DFT results

TiV5Mn4 (P4/mmm) by DFT (PBEsol) -> lowest zone-centre optic mode frequency (negative when imaginary) 76.00 cm^-1
Fe2RuIr8 (C2/m) by DFT (PBEsol) (remark: not the ground state) -> volume 13 Å^3/atom
Au2 Cu3 (I4/mmm) by PET-OMat-S (machine-learned potential) -> C11 132.8 GPa, C12 145.0 GPa, C13 134.8 GPa, C33 170.3 GPa, C44 64.02 GPa
Al4 Ge2 Rh1 Y2 (I4/mmm) by PET-OMat-S (machine-learned potential) -> formation enthalpy -0.8 eV/atom
PuOs2Si2 (I4/mmm) by HSE06 hybrid DFT -> DOS near EF (about ±0.2 eV) 0.421 states/eV per atom, spin polarization P close to the Fermi level 3.54 %, largest atomic spin magnetic moment 4.802 μB
Co1 Rh1 Sn1 Ti1 (110) (F-43m), slab thickness = 4.4 Å by DFT-LDA (remark: not the ground state) -> work function 4.1 eV
Te4 Ti1 (P4/mcc) by DFT (PBEsol) -> volume 28 Å^3/atom
Cr2GaSe4 (Fd-3m), neutral Ga vacancy, 28-atom cell, from the pure elements by DFT (PBEsol) -> formation energy E_f 0.1 eV